DFT results

| compound | case | functional | remark | quadrupole coupling C_Q of ⁶⁷Zn [MHz] |
|---|---|---|---|---|
| amorphous Ga-Zn oxide (Ga:Zn = 1:2) | Zn atom (bonded to 4 O at 1.92 to 2.03 Å), defect-free, quenched sample 3 | LAK on r²SCAN geometries | such values missed their lab check; a learned potential made the glass | 20.5 |
| amorphous In-Zn oxide (In:Zn = 1:2) | Zn atom (bonded to 4 O; 3.19 Å from the defect) at interstitial H (charge -1; as H on metal; nearest metals Zn at 1.8 Å, In at 1.9 Å, In at 2.3 Å, Zn at 2.8 Å and Zn at 3.2 Å) | HSE06 on r²SCAN geometries | such values missed their lab check; a learned potential made the glass; usually not the lowest form at this charge; includes a lasting rearrangement of the glass | 18.8 |